Simulation summary

compound  space group  system  theory  remark  log10 of the vacancies per host atom needed to trap half of the B (100 °C)  log10 of the vacancies per host atom needed to trap half of the B (400 °C)  log10 of the vacancies per host atom needed to trap half of the B (800 °C)
zirconium nitride  Fm3̄m, no. 225  B at a vacancy trap on the N sublattice  r2SCAN+rVV10 on rescaled r2SCAN geometries  not checked against measurements  -64.4  -35.4  -22.0
ruthenium dioxide  P4₂/mnm, no. 136  B at a vacancy trap on the O sublattice  RPBE on rescaled r2SCAN geometries  not checked against measurements; run without spin, though r2SCAN would give the crystal moments  -2.4  -1.7  -1.3